Simulation summary

Crystal  Space group  System  Functional  Result
NiAgCu<sub>2</sub>  R3m, no. 160  -  r2SCAN  average DOS within approximately ±0.2 eV of the Fermi level 0.491 states/eV per atom; average band velocity magnitude at E<sub>F</sub> 5.924 10⁵ m/s; spin polarization near E<sub>F</sub> -29.80 %
Ta<sub>3</sub>WRu<sub>2</sub>  -  film, in (101) orientation,, approximately 9 Å thick, {310} in cubic notation  HSE06  average DOS within approximately ±0.2 eV of the Fermi level 0.524 states/eV per atom
MgNi<sub>2</sub>H<sub>3</sub>  Cmce, no. 64  (110) slab, 4.0 Å thick film  r2SCAN  average DOS within approximately ±0.2 eV of the Fermi level 0.304 states/eV per atom
TiNb<sub>2</sub>C<sub>2</sub>  C2/c, no. 15  (110) slab, 17.8 Å thick film  vdW-DF-cx  average DOS within approximately ±0.2 eV of the Fermi level 0.559 states/eV per atom